Computed values

gas-phase reaction AlH(CH3)2 + HBr → Al(CH3)2Br + H2
functional: ωB97X-D3(BJ)
Al-Br bond length in the first product (bond formed by the reaction): 2.27 Å
Mayer's bond order for the new aluminum-bromine bond in the first-listed product: 1.12
q_Hirshfeld(Al) in product 1: 0.55 e
new H-H bond length (product 2): 0.76 Å
Mayer bond order (MBO) of the H–H bond formed in the second product: 1.00